HSE06 hybrid DFT predicts that interstitial H in CuAu-ordered GaAlAs2 (P-4m2) (an ordered alloy) has a shortest H–As separation, defect charge +1 of 1.51 angstrom and a shortest H–Al separation, defect charge -1 of 1.82 angstrom.